Ca2LaCu4Ga2 (C2/m), neutral Ga monovacancy (V_Ga), 27-atom cell, from the pure elements
functional: PET-OMat-S (machine-learned potential)
energy of formation: 1.89 eV

Au2Ga2Sb (P63/mmc), neutral Sb-on-Au antisite (Sb_Au), 30-atom cell, from the pure elements
functional: HSE06
remark: doubtful: it includes the strain energy of another functional's geometry
energy of formation: 0.85 eV

Au9Ag2Sn (P4/mmm), neutral Sn-on-Au antisite (Sn_Au) (site 3 of 4), 24-atom cell, from the pure elements
functional: HSE06
remark: doubtful: it includes the strain energy of another functional's geometry
energy of formation: -0.21 eV

Cs2Pt3Te4 (Fmmm), neutral O interstitial, 36-atom cell, from the pure elements
functional: r²SCAN+D3(BJ)-ATM
remark: doubtful: it includes the strain energy of another functional's geometry
energy of formation: -0.38 eV

Ta3In (Pm-3n), neutral Ta vacancy, 32-atom cell, Ta-rich
functional: PBEsol
energy of formation: 1.94 eV

Ti6InBi (Pm-3), neutral Ti-on-In antisite (Ti_In), 32-atom cell, from the pure elements
functional: PBEsol
energy of formation: 0.41 eV

Ti5Rh3 (Im-3m), neutral Rh-on-Ti antisite (next to 8 Ti), 32-atom cell, Rh-rich
functional: MACE-MPA-0 (machine-learned potential)
energy of formation: -2.19 eV

cubic perovskite SrFeO3 (Pm-3m), neutral Fe-on-Sr antisite, 35-atom cell, from the pure elements
functional: HSE06
remark: doubtful: it includes the strain energy of another functional's geometry
energy of formation: 4.33 eV